1. 4H-SiC(0001) surface with each topmost Si atom terminated by one H atom, etch step (*C)3Si• + HF(g) → (*C)3SiF + H(g) (the dangling bond taking F from HF), simulation cell of 0.98 nm²: transition-state theory on HSE06-D3(BJ)//r²SCAN+rVV10 (remark: this method missed its lab check on barriers; a lower path may exist; on the hexagonally stacked one of this polytype's two terraces; semilocal DFT tends to lower or remove radicals' barriers) log10 of the rate of crossing the barrier in s⁻¹ (from the gas at 1 Torr, per free site, 25 °C) -9.2, log10 of the rate of crossing the barrier in s⁻¹ (from the gas at 1 Torr, per free site, 250 °C) -3.8, log10 of the rate of crossing the barrier in s⁻¹ (from the gas at 1 Torr, per free site, 600 °C) -0.7, log10 of the rate constant of crossing the barrier in s⁻¹ (from the adsorbed state, 25 °C) -3.6, log10 of the rate constant of crossing the barrier in s⁻¹ (from the adsorbed state, 250 °C) 3.0